DFT results

## bare Ru(0001), surface Ru atom (bonded to 9 Ru, and to C of the adsorbate; 0.1 Å above the adsorbate-free surface's top heavy atom; one of 3 alike) beside intact adsorbed CF, coverage 0.99 per nm²
PBEsol ΔSCF on r2SCAN+rVV10 geometries results
remark: its lab check passed, but had no case like this
Ru 3d5/2 BE (vs. E_F, one-point calibration to experiment): 279.73 eV
binding energy offset of the ruthenium 3d5/2 photoemission peak from the substrate's own peak: -0.26 eV

## bare RuAl(110)
r2SCAN ΔSCF on r2SCAN+rVV10 geometries results
remark: its lab check passed, but had no case like this; its calibration, in a metal, may not carry over
ruthenium 3d5/2 photoemission binding energy E_b of the bulk interior line, on a Fermi-referenced scale anchored to one measured line: 278.67 eV
aluminum 2p3/2 photoemission binding energy E_b of the bulk interior line, on a Fermi-referenced scale anchored to one measured line: 71.62 eV